{"compound": "HfNb11", "space_group": "C2/m", "system": "Hf_Nb⁰ center (site 2 of 5), periodic cell with 36 atoms", "method": "PBEsol", "density of states within about 0.4 eV of the Fermi level [states/eV per atom]": 1.393}
{"compound": "MnB2", "space_group": "P6/mmm", "system": "Mn_B⁰ center, periodic cell with 24 atoms", "method": "PBEsol", "density of states within about 0.4 eV of the Fermi level [states/eV per atom]": 0.485, "spin polarisation near the Fermi level [%]": 1.58, "net spin moment of the cell [μB]": 3.58, "largest spin moment on one atom [μB]": 1.920}
{"compound": "Mg3Sc4Hf", "space_group": "P4/mmm", "system": "V_Sc⁰ center (next to 4 Hf, 4 Mg and 4 Sc), periodic cell with 32 atoms", "method": "r2SCAN-L", "density of states within about 0.4 eV of the Fermi level [states/eV per atom]": 1.117}
{"compound": "Ta3TiVC5", "space_group": "I4mm", "system": "Vac_Ta⁰ center (site 3 of 3), periodic cell with 50 atoms", "method": "r2SCAN+SOC", "density of states within about 0.4 eV of the Fermi level [states/eV per atom]": 0.312}
{"compound": "Pd6InSb", "space_group": "P4/mmm", "method": "r2SCAN+SOC", "density of states within about 0.4 eV of the Fermi level [states/eV per atom]": 0.401}
{"compound": "Zr5Ga2Sb", "space_group": "Fmmm", "system": "neutral Ga-on-Zr antisite (11-fold site), 32-atom cell", "method": "PBEsol", "density of states within about 0.4 eV of the Fermi level [states/eV per atom]": 0.999}
{"compound": "Y3CuO", "space_group": "Cmcm", "system": "Y_Cu⁰ center, periodic cell with 30 atoms", "method": "r2SCAN", "density of states within about 0.4 eV of the Fermi level [states/eV per atom]": 0.750}
{"compound": "Na2RuF6", "space_group": "P-31m", "method": "WC", "density of states within about 0.4 eV of the Fermi level [states/eV per atom]": 0.455, "spin polarisation near the Fermi level [%]": -99.67, "largest spin moment on one atom [μB]": 1.453}
{"compound": "ScCu6O8", "space_group": "Fm-3m", "system": "V_Sc⁰ center, periodic cell with 60 atoms", "method": "HSE06", "density of states within about 0.4 eV of the Fermi level [states/eV per atom]": 0.344}
{"compound": "MgCu8In3", "space_group": "Cm", "method": "PBEsol", "density of states within about 0.4 eV of the Fermi level [states/eV per atom]": 0.350}
{"compound": "HfRuPdGa", "space_group": "I-4m2", "system": "Ga_Pd⁰ center, periodic cell with 32 atoms", "method": "r2SCAN+SOC", "density of states within about 0.4 eV of the Fermi level [states/eV per atom]": 0.388}
{"compound": "RhNiSi2", "space_group": "P4mm", "system": "Co_Ni center, substitution level 1/8", "method": "HSE06", "density of states within about 0.4 eV of the Fermi level [states/eV per atom]": 0.289}